Computed values

When the initial uptake of tricarbonyl(trimethylenemethane)ruthenium after the inhibitor bis(dimethylamino)dimethylsilane (100 Pa; a layer with a one-molecule gap in each cell wherever it stays, which leaves SiOCH with none) on Cu with native oxide, represented by Cu2O(100) bearing 5.6 bridging OH/nm², compared to SiOCH-like methylated a-SiO2 bearing 2.8 Si-CH3/nm² and 1.4 OH/nm² (precursor partial pressure 10 Pa) is calculated with transition-state theory on optB88-vdW//r2SCAN+rVV10 (no better than guessing on published processes) (remark: r2SCAN+rVV10 missed its lab check on sticking probabilities; first steps on ideal surfaces, not a film's selectivity; one patch of a glass that a learned potential made; the limits are for a further step that takes 1 s or no time; the slab may have a lower form; this approach missed its lab check on selectivity; uptake on SiOCH may be too low; uptake on oxidised Cu is rough), the lower bound on log10 of the oxidized Cu:SiOCH uptake-rate ratio at 150 °C is -2.9, the lower bound on log10 of the oxidized Cu:SiOCH uptake-rate ratio at 250 °C is -2.4, the lower bound on log10 of the oxidized Cu:SiOCH uptake-rate ratio at 350 °C is -2.0, the upper estimate of the log10 relative uptake rate, surface-oxidized Cu versus SiOCH, at 150 °C is 2.9, the upper estimate of the log10 relative uptake rate, surface-oxidized Cu versus SiOCH, at 250 °C is 3.8 and the upper estimate of the log10 relative uptake rate, surface-oxidized Cu versus SiOCH, at 350 °C is 5.3.